First-principles data

At the PBEsol level, the band of the symmetric N-C stretch of CH3 bonded to N (mixed with the bend of OH bonded to two Al; rock of CH3 bonded to N; one mode per cell) at the reacting site before the step O-H* + O-SiMe2(NMe2)* → (O)2SiMe2* + HNMe2 (earlier: SiMe2(NMe2)2 binds at O-H and loses NMe2 as HNMe2) on α-Al2O3(0001) (hydroxylated, bridging OH: 15.3 nm⁻²) (1.4 nm² supercell) (remark: such values missed their lab check in r2SCAN+rVV10) shows an ω_harm of 973 cm⁻¹.

At the r2SCAN level, an O atom (bonded to 1 Ga and 2 Zn; 3.33 Å from the defect) at interstitial H (charge -1; as a hydroxyl; nearest metals Ga at 2.4 Å, Zn at 2.5 Å, Ga at 2.7 Å, Zn at 2.8 Å and Ga at 2.9 Å) in a-Ga-Zn-O (cation ratio Ga:Zn = 2:1) (remark: such values missed their lab check; a learned potential made the glass; metals trap two of the electrons; includes a lasting rearrangement of the glass) shows an electric quadrupole coupling constant C_Q of the O-17 nucleus of 4.39 MHz and an asymmetry parameter of the nuclear quadrupole interaction of 0.75.

At the HSE06 on r²SCAN geometries level, a Zn atom (bonded to 4 O; 2.49 Å from the defect) at interstitial H (charge +1; as a hydroxyl; nearest metals Zn at 2.3 Å, Zn at 2.4 Å, Zn at 2.5 Å, Zn at 2.5 Å and Zn at 2.8 Å) in amorphous In-Zn oxide (In:Zn = 1:5) (remark: such values missed their lab check; a learned potential made the glass) shows a QCC C_Q for Zn-67 of 23.2 MHz.

According to r2SCAN, Ba on Hf's site next to S on O's site in monoclinic HfO2 (P21/c) (charge +4, at a 3-fold site of O, C1 symmetry, local vibrational mode: the 3rd highest of 3, mainly a stretch of O-S) (remark: may lie within the host's longitudinal optical band) has a normalized kinetic energy distribution (KED) weight in the mode for a neighboring O atom 1.58 Å away from the defect's S of 0.51 and a kinetic energy distribution (KED) fraction for the S atom in the defect of 0.31.

According to r²SCAN-D4//ωB97X-D3(BJ), the gas-phase formation of Rh(CH2CHCH2)2(SiCl3) and SiCl3CH2CHCH2 from Rh(CH2CHCH2)3 and Si2Cl6 by silylation (remark: not checked against measurements) has a ΔH_rxn at 298 K of -89.5 kJ mol⁻¹.

According to r2SCAN, a Zn atom (bonded to 4 O; 2.43 Å from the defect) at interstitial H (charge -1; as a hydroxyl; nearest metals Zn at 2.4 Å, In at 2.7 Å, In at 2.8 Å, In at 2.8 Å and Ga at 3.4 Å) in amorphous In-Ga-Zn oxide (In:Ga:Zn = 4:2:3) (remark: not checked against measurements; a learned potential made the glass; it may ionize in a larger cell; metals trap two of the electrons, and in HSE06 such forms are almost never as stable as charge +1; includes a lasting rearrangement of the glass; without the cell's charged background, about 0.2 eV higher per unit of positive charge; with the core hole its sign may differ) has a Zn 1s XPS binding energy shift (initial-state approximation) referenced to the mean of all Zn sites in the defect-free film of 0.38 eV and a ΔEB(Zn 1s, initial state) with respect to the same site in the defect-free cell of -0.14 eV.

At the r2SCAN level, an O atom (bonded to 4 In; 3.79 Å from the defect) at an O vacancy (charge 0; the missing O was bonded to 3 In and 1 Ga; nearest metals Ga at 1.7 Å, In at 1.9 Å, In at 2.4 Å, In at 2.9 Å and In at 3.5 Å) in amorphous indium gallium zinc oxide with an atomic ratio of In:Ga:Zn = 10:1:1 (remark: such values missed their lab check; a learned potential made the glass) shows an electric quadrupole coupling constant C_Q of the O-17 nucleus of 3.23 MHz and an asymmetry parameter of the nuclear quadrupole interaction of 0.84.

At the HSE06 on r²SCAN+rVV10 geometries level, wurtzite GaN alloyed with Zn and Ge at 25% and 25% of the cation sites, respectively (no applied stress, one SQS realization with cell contents Ga24Zn12Ge12N48) (remark: this method missed its lab check) shows a calculated band gap Eg (counting any defect levels) of 1.97 eV.

At the HISS level, a near-interfacial V_O center in the SiO2 (amorphous)/β-Ga2O3(-201) stack (interface 2, depth 3.1 Å into a-SiO2, 2 silicon neighbors) (remark: one site in one model; a metastable level in HSE06; includes a wider rearrangement of the stack; its rebonding leaves an atom further out short of a bond; not converged with the cell's size; the same calculation in HSE06 missed its lab check) shows an E(+2/+1) − EV(β-Ga2O3) of 5.09 eV.

According to RPBE, Sn at the Σ9 (221)[1-10] symmetric tilt grain boundary in fcc Rh (one solute atom per 0.87 nm²) (remark: the same calculation in r2SCAN missed its lab check) has a lowest segregation energy, referenced to a substitutional site in bulk Rh (negative values favour segregation) of -0.25 eV.

At the r²SCAN+rVV10 with PBEsol's Born charges and ε∞ level, anatase TiO2 with 1 P for Ti and 1 N for O in 16 formula units (lowest arrangement found, stress-free, space group P1, the ideal anatase cell's axes a ≤ b, single domain at 0 K and fixed strain) (remark: this method missed its lab check; the cell is polar, so this may be a frozen ferroelectric's response) shows an average static dielectric constant of 41.6, a static κ along the a axis of 48.6, a total (electronic + ionic) dielectric constant along b of 51.6 and a total (ionic + electronic) dielectric constant in the c direction of 24.6.

According to LDA, HfO2:(Mg,Nb) in the polar Pca2₁ phase, on 3.12% and 6.25% of cation sites respectively (stress-free, single Hf29Nb2MgO64 special quasirandom structure, collective polarization reversal through the nonpolar tetragonal intermediate) (remark: not checked against measurements) has a polarization switching barrier of 67.6 meV per formula unit, an energy difference between the reversed and initial states at fixed dopant positions of -1.0 meV per formula unit and a spontaneous polarisation along c, taken as half the switched charge of 57.0 μC cm⁻².

According to PBEsol ΔSCF on r²SCAN+rVV10 geometries, a surface Ir atom (bonded to 9 Ir, and to Cl of the adsorbate; 1.2 Å below the adsorbate-free surface's top heavy atom; one of 2 alike) beside reacted NbCl5 (split into Cl4Nb (on Ir and O) and Cl (on Ir)) on Ir(111), with a quarter layer of O in fcc hollows (2×2) (coverage 0.98 per nm²) (remark: its lab check passed, but had no case like this; other products may be lower) has an EB(Ir 4f7/2) (EF = 0, calibrated to one experimental line) of 60.64 eV and a binding energy offset of the iridium 4f7/2 photoemission peak from the substrate's own peak of -0.17 eV.

According to r2SCAN, a Ga atom (bonded to 4 O; 3.45 Å from the defect) at an O vacancy holding two H (charge +2; as one H on metal and a hydroxyl; the missing O was bonded to 1 Ga and 3 Zn; nearest metals Ga at 1.7 Å, Zn at 2.1 Å, Zn at 2.3 Å, Zn at 2.9 Å and Ga at 3.4 Å) in a-Ga-Zn-O (cation ratio Ga:Zn = 1:2) (remark: not checked against measurements; a learned potential made the glass; without the cell's charged background, about 0.2 eV higher per unit of positive charge; with the core hole its sign may differ) has a Ga 1s XPS binding energy shift (initial-state approximation) referenced to the mean of all Ga sites in the defect-free film of -0.03 eV and a ΔEB(Ga 1s, initial state) with respect to the same site in the defect-free cell of 0.16 eV.

According to r2SCAN, an O atom (bonded to 1 In, 1 Ga and 1 Zn; 3.13 Å from the defect) at an O vacancy holding one H (charge +1; as H on metal; the missing O was bonded to 1 Ga and 2 Zn; nearest metals Ga at 1.9 Å, Zn at 1.9 Å, Zn at 2.5 Å, Ga at 3.3 Å and Zn at 3.4 Å) in amorphous In-Ga-Zn oxide (In:Ga:Zn = 1:1:2) (remark: such values missed their lab check; a learned potential made the glass) has an electric quadrupole coupling constant C_Q of the O-17 nucleus of 5.47 MHz and an asymmetry parameter of the nuclear quadrupole interaction of 0.61.

At the LDA level, Hf0.25Zr0.75O2:Ba (Pca2₁, 3.12% cation-site substitution, 1.56% of O sites vacant for charge balance) (stress-free, one Zr24Hf7BaO63 SQS, monodomain, 1 = long axis, 3 = polarization direction with fluorite as the nonpolar reference) (remark: not checked against measurements) shows a piezo coefficient d33 of -3.6 pm/V, a piezo coefficient d31 of -0.5 pm/V, a piezo coefficient d32 of -3.7 pm/V, a piezo coefficient d15 of -1.9 pm/V, a piezo coefficient d24 of 7.9 pm/V and an effective piezoelectric coefficient d33,f of a clamped film along c of -4.98 pm/V.